Simulation summary

Q: What does LDA give for Sb in P6$_{3}$/mmc, no. 194 (remark: doubtful)?
A: The DOS within ~0.4 eV of E$_{F}$ is 0.480 states/eV per atom.

Task: estimate the rVV10 result for Hf$_{3}$TiSe$_{4}$Te$_{4}$ in P3m1, no. 156 (at the lattice parameters of TiPt$_{3}$Se$_{4}$Te$_{4}$).
Answer: DOS within ~0.4 eV of E$_{F}$ 0.326 states/eV per atom

Task: estimate the r2SCAN result for CoRhRu$_{2}$ in Pmm2, no. 25 (+2% isotropic strain within the (001) plane).
Answer: DOS within ~0.4 eV of E$_{F}$ 1.065 states/eV per atom and maximum local spin moment 1.882 μB

Q: What does PBEsol give for AgNi$_{3}$Li$_{3}$O$_{8}$ in R$\bar{3}$m, no. 166 (+2% isotropic strain within the (0001) plane) (remark: doubtful: the average over energy may be far from the value at the Fermi level itself, and can even change the other way)?
A: The DOS within ~0.4 eV of E$_{F}$ is 0.515 states/eV per atom.